We ran r2SCAN+U on TiW18O38 [C2] and found that its volumetric mass density is 9.96 g/cm3 and its Fermi-level density of states is 0.04 per eV per atom.

When Li6GeSbSe2 [I4/mmm] is calculated with vdW-DF3-opt2, the volumetric mass density is 3.56 g/cm3, the E_compound − E_competing phases is 101 meV atom⁻¹ and the Fermi-level density of states is 0.19 per eV per atom.

We ran r2SCAN+rVV10 on O8 Se2 Te1 Ti1 [C2/c] and found that its volumetric mass density is 4.57 g/cm3, its E_compound − E_competing phases is 21 meV atom⁻¹ and its atomisation energy per atom is 4.49 eV/atom.

We ran r2SCAN meta-GGA on P1 Ru1 [P1̄] and found that its volumetric mass density is 8.14 g/cm3, its E_compound − E_competing phases is -26 meV atom⁻¹, its atomisation energy per atom is 5.47 eV/atom and its Fermi-level density of states is 0.28 per eV per atom. When P1 Ru1 (Pnma) is measured, the density is 8.194 g/cm³ (x-ray).

When Mn1 Nb2 O6 [Pbcn] is calculated with r2SCAN+U, the volumetric mass density is 5.26 g/cm3 and the E_compound − E_competing phases is -59 meV atom⁻¹. Measurements on it find a density of 5.316 g/cm³ (columbite, X-ray density).

We ran r2SCAN meta-GGA on Ti2 Tl1 W1 [Fm3̄m] and found that its volumetric mass density is 11.59 g/cm3, its E_compound − E_competing phases is 169 meV atom⁻¹, its atomisation energy per atom is 4.75 eV/atom and its Fermi-level density of states is 0.68 per eV per atom.

When Al1 Mg1 Sb1 Te1 [Pmn2₁] is calculated with r2SCAN+rVV10, the volumetric mass density is 4.00 g/cm3, the E_compound − E_competing phases is 49 meV atom⁻¹ and the atomisation energy per atom is 3.30 eV/atom.

When Be3 Mg1 S4 [I4̄2m] is calculated with r2SCAN meta-GGA, the volumetric mass density is 2.29 g/cm3, the E_compound − E_competing phases is 68 meV atom⁻¹ and the atomisation energy per atom is 4.38 eV/atom.

We ran HSEsol on Lu1 P1 Pt1 [F4̄3m] and found that its volumetric mass density is 11.98 g/cm3 and its E_compound − E_competing phases is 352 meV atom⁻¹.

We ran r2SCAN meta-GGA on Gd2W3O12 [P213] and found that its volumetric mass density is 4.48 g/cm3, its E_compound − E_competing phases is 35 meV atom⁻¹ and its atomisation energy per atom is 6.69 eV/atom. In experiments on Gd2W3O12 (C2/c), the density is 7470 kg/m³.

When HfIrSn [P-62m] is calculated with r2SCAN meta-GGA, the volumetric mass density is 14.28 g/cm3, the E_compound − E_competing phases is 43 meV atom⁻¹, the atomisation energy per atom is 6.33 eV/atom and the Fermi-level density of states is 0.17 per eV per atom.

When K2In2BiAs [P4/nmm] is calculated with r2SCAN+rVV10, the volumetric mass density is 4.81 g/cm3, the E_compound − E_competing phases is 121 meV atom⁻¹, the atomisation energy per atom is 2.50 eV/atom and the Fermi-level density of states is 0.30 per eV per atom.

When B16 Fe3 Ru1 [P2/m] is calculated with r2SCAN meta-GGA, the volumetric mass density is 4.96 g/cm3, the E_compound − E_competing phases is 62 meV atom⁻¹, the atomisation energy per atom is 6.03 eV/atom and the Fermi-level density of states is 0.25 per eV per atom.

When C1 S2 Sc1 Y2 [P6₃/mmc] is calculated with DFT (PBEsol), the volumetric mass density is 4.60 g/cm3, the E_compound − E_competing phases is 107 meV atom⁻¹ and the Fermi-level density of states is 0.45 per eV per atom.

When Al4SnSb2Se [I-42m] is calculated with r2SCAN meta-GGA, the volumetric mass density is 4.04 g/cm3, the E_compound − E_competing phases is 69 meV atom⁻¹ and the atomisation energy per atom is 3.43 eV/atom.

We ran r2SCAN meta-GGA on ordered Hf₀.₂₅Zr₀.₇₅Cu [P4mm] and found that its volumetric mass density is 8.55 g/cm3, its atomisation energy per atom is 5.01 eV/atom and its Fermi-level density of states is 0.562 per eV per atom.